Computed values

| Compound | Space group | Case | Theory | Remark | Result |
|---|---|---|---|---|---|
| CuSiAsS | #160 | - | HSE06 | - | calculated smallest direct gap 1.307 eV; hole mass (harmonic mean over directions) 0.373 m_e |
| CdO | - | (101) film, about 10 Å thick, with Zn for the outermost Cd | HSE06 | - | calculated smallest direct gap 2.216 eV |
| (100) NaO$_{2}$Cl surface | #15 | film 11.6 angstroms in thickness | HISS | - | calculated smallest direct gap 5.560 eV |
| RbCaSb (rubidium calcium antimonide) | #129 | (100) surface, film 8.0 angstroms in thickness | vdW-DF3-opt2 | - | calculated smallest direct gap 0.620 eV |
| YBiO$_{4}$ (yttrium bismuth oxide) | #13 | (001) surface, film 5.4 angstroms in thickness | r2SCAN+D3(BJ) | - | calculated smallest direct gap 2.105 eV |
| ZrP$_{2}$O$_{6}$F$_{2}$ | #164 | sheet, 1-layer | HSEsol | - | calculated smallest direct gap 6.070 eV |
| MgCdS$_{2}$ (magnesium cadmium sulfide) | #26 | (010) surface, film 14.1 angstroms in thickness | HISS+SOC | - | calculated smallest direct gap 3.776 eV |
| In$_{8}$TeS$_{2}$Se$_{5}$ | #6 | - | rVV10 | doubtful: the gap is so narrow that the bands may be crossed or inverted | calculated smallest direct gap 0.091 eV |
| Na$_{2}$CdTiO$_{4}$ (sodium cadmium titanium oxide) | #82 | (100) surface, film 7.6 angstroms in thickness | HSE06 | - | calculated smallest direct gap 3.695 eV |
| CsScS$_{2}$ (cesium scandium sulfide) | #160 | (11$\bar{2}$0) surface, film 9.6 angstroms in thickness | HSE06 | - | calculated smallest direct gap 2.875 eV |
| Na$_{3}$Ba$_{3}$As$_{2}$Bi | - | (10-10) film, thickness ≈ 7 Å, indices referred to the ordered cell | r²SCAN | - | calculated smallest direct gap 0.495 eV |
| RaSb2O6 | P-31m | (11-20) surface, 8.0 Å film | HSEsol | - | calculated smallest direct gap 3.903 eV |